crystal  symmetry  theory  remark  excess enthalpy over a mechanical mixture of Cm Ge₂BiSbTe₅ and Cm Ge₂BiSbSe₅ [meV per atom]
Ge₂BiSbTe₄Se  Cm  r2SCAN  doubtful: it includes the strain energy of another functional's geometry  -0.314
Ge2BiSbTe2Se3  Cm  PBEsol  doubtful: it includes the strain energy of another functional's geometry  4.523
Ge₂BiSbTeSe₄  Cm  r2SCAN  doubtful: it includes the strain energy of another functional's geometry  10.26